First-principles data

At the PET-OMat-S (machine-learned potential) level, Mg4N4V in P-43m, cubic shows a ΔHf of -0.4 eV/atom. According to r2SCAN meta-GGA, Li2NbO6Ta in R3, rhombohedral has a hole conductivity effective mass (directional harmonic mean) of 1.914 m₀. At the PET-OMat-S (machine-learned potential) level, Si4TaTi in Amm2, orthorhombic shows a volume of 15 Å3/atom. At the DFT-LDA level, CdCs2FeGe6N6 in Fm-3m, cubic shows a CBM effective mass of 0.72 m₀. At the PET-OMAD-S+D3(BJ) (machine-learned potential) level, HfS8Sn2Zr in Pm, monoclinic (biaxial ε∥ = -1%, (001) plane) shows an elastic strain energy of 1.476 meV atom⁻¹ and an average of the two in-plane principal stresses (tension taken as positive) of -1.158 GPa. At the DFT-LDA level, Al5Ti3 in Pmmm, orthorhombic (+1% uniaxial strain parallel to [100]) shows a density of states within about 0.2 eV of the Fermi energy of 0.586 states/eV per atom. According to PET-OMAD-S (machine-learned potential), α-O2Te in P41212, tetragonal (-2.4% uniaxial strain parallel to [110]) has an elastic strain energy of 3.475 meV atom⁻¹ and a σ (uniaxial, tension positive) of -3.329 GPa. At the PBEsol0 level, Ga5AlN6 in R3 shows a theoretical energy band gap of 4.2 eV. According to AM05, Ni3Si in Pm-3m, cubic (biaxial ε∥ = -1%, (001) plane) (remark: without LO-TO splitting) has a highest-frequency Γ mode without LO–TO splitting of 352 cm⁻¹. According to DFT (PBEsol), Ba2Ag2CS in P-6m2 has a ΔHf of -0.1 eV/atom. According to r2SCAN meta-GGA, GeI3Tl in R3m, rhombohedral (-0.8% uniaxial strain parallel to [0001]) has a hole conductivity effective mass (directional harmonic mean) of 0.179 m₀, an elastic strain energy of 0.134 meV atom⁻¹ and a σ (uniaxial, tension positive) of -0.064 GPa. According to DFT (PBE), Ta2NbCo9 in P4/mmm (+1.5% uniaxial strain along [110], other dimensions held) has a density of states within about 0.4 eV of the Fermi energy of 1.102 states/eV per atom, an elastic strain energy of 3.522 meV atom⁻¹ and a σ (uniaxial, tension positive) of 6.386 GPa. At the DFT (PBEsol) level, ordered Ga0.5Al0.5As in Cm, monoclinic shows a CBM effective mass of 0.08 m₀. According to PET-OMAD-S (machine-learned potential), AsGa3Sb2 in Imm2, orthorhombic (-0.5% uniaxial strain parallel to [010]) has an elastic strain energy of 0.167 meV atom⁻¹ and a σ (uniaxial, tension positive) of -0.410 GPa. At the r2SCAN meta-GGA level, GeHfO8Zr2 in Amm2, orthorhombic (at 6 GPa) shows a maximum first-shell bond length around zirconium of 2.049 Å and a ΔV/V0 of -3.183 %. At the SCAN level, AgCl6Cs2Ga in P-3m1, trigonal (remark: doubtful) shows a hole conductivity effective mass (directional harmonic mean) of 5.126 m₀. According to rSCAN, Mn4N in P-43m has a density of states within about 0.2 eV of the Fermi energy of 1.156 states/eV per atom. At the r2SCAN meta-GGA level, TiTaSi2 in P-6m2 (-3.6% biaxial strain in the (010) plane) shows a density of states within about 0.2 eV of the Fermi energy of 0.514 states/eV per atom and a ⟨vF⟩ of 5.556 10⁵ m/s. According to SevenNet-0+D3(BJ) (machine-learned potential), HfMgO6SrZr in Pmm2, orthorhombic has a volume of 14 Å3/atom. According to TASK, ordered K0.5Na0.5Cl in P-3m1, trigonal (+1.5% (0001) biaxial strain, out-of-plane dimension fixed) has a hole conductivity effective mass (directional harmonic mean) of 2.107 m₀. According to r²SCAN+D3(BJ), MgO6Sn5 in Cm, monoclinic (at 3 GPa) has a maximum first-shell bond length around oxygen of 2.220 Å and a ΔV/V0 of -6.694 %. At the DFT (PBEsol) level, MoN5Nb2Ti2 in Cm, monoclinic (biaxial ε∥ = +1.2%, (001) plane) shows a volume of 10 Å3/atom. According to PET-OMAD-S (machine-learned potential), ordered AlP0.5As0.5 in P3m1, trigonal (+1% uniaxial strain parallel to [0001]) has a volume of 22 Å3/atom. According to rev-vdW-DF2, Al3B5N8 in Pmm2, orthorhombic (at 3 GPa) has a CBM effective mass of 0.71 m₀. According to DFT (PBEsol), Ti3SiC4 in P-43m has a density of 3.725 g cm⁻³, a mean nearest-neighbour (NN) spacing of 1.956 Å, an a of 4.610 Å and a mean distance between the titanium site and the 4 closest atoms of 2.025 Å. At the PBE0 level, O6ScSr2Ta in C2/c, monoclinic (biaxial ε∥ = +0.5%, (001) plane) shows a theoretical energy band gap of 5.8 eV. At the DFT-LDA level, PbCdTe2 in R-3m (+2.4% uniaxial strain along [0001]) shows a volume of 29 Å3/atom. According to PBEsol+U, ScCu2InO4 in C2/m (+2% biaxial strain in the (010) plane) (remark: doubtful) has a hole conductivity effective mass (directional harmonic mean) of 3.457 m₀. According to DFT (PBE), GeO8SiSn2 in P3m1, trigonal (remark: doubtful: it includes the strain energy of another functional's geometry) has a ΔHf of -1.5 eV/atom. At the DFT (PBE) level, MgZn4S5 in R3m (+3% biaxial strain in the (0001) plane, other dimensions held) shows a lowest zone-centre optic mode frequency (negative when imaginary) of 45.39 cm⁻¹, a mean high-frequency relative permittivity of 5.566 and a direction-averaged n(0) of 2.359. According to DFT (PBEsol), PtCuSn2 in P-3m1 (+0.8% biaxial strain in the (0001) plane) (remark: doubtful) has an elastic strain energy of 1.096 meV atom⁻¹. At the DFT (PBEsol) level, cubic O3W shows a theoretical smallest valence-to-conduction band gap at the same k-point of 1.660 eV. Measurements on O3W (P21/c) find a smallest direct gap of 3.5 eV (direct optical gap, photoelectrochemical).